Computed values

Within r2SCAN+U, O₆SiV₃ (I4₁/amd) is found to have a magnetization M of 0.00 μB/atom.

As₂Ca₂HMn₂P (Cmcm) was studied in DFT (r2SCAN), where its magnetization M equals 0.00 μB/atom.

Within DFT (r2SCAN), Ga₃Ge₅Zn₂ (C2) is found to have a magnetization M of 0.00 μB/atom.

Au₄Cu₂La (P2₁2₁2₁) was studied in DFT (r2SCAN), where its magnetization M equals 0.00 μB/atom.

CaMgCoSnS4 (P3m1) was studied in DFT (r2SCAN), where its magnetization M equals 0.00 μB/atom.

MgNi₄S₅ (P6̄m2) was studied in r2SCAN+rVV10, where its magnetization M equals 0.00 μB/atom.

C₄MoTaTc₃Zr₃ (P4mm) was studied in DFT (r2SCAN), where its magnetization M equals 0.00 μB/atom.

IrLa₂MnN₄ (I4₁/a) was studied in DFT (r2SCAN) (remark: the magnetic order is undecided), where its magnetization M equals 0.00 μB/atom.

Within DFT (r2SCAN), ScW (P4/nmm) (remark: the magnetic order is undecided) is found to have a magnetization M of 0.40 μB/atom.

GeO₆W₂ (C2/c) was studied in DFT (r2SCAN), where its magnetization M equals 0.00 μB/atom.

Within DFT (r2SCAN), orthorhombic-I ZrO2 (Pbca) is found to have a magnetization M of 0.00 μB/atom.

Within DFT (r2SCAN), OScZn (P4/mmm) (remark: the magnetic order is undecided) is found to have a magnetization M of 0.03 μB/atom.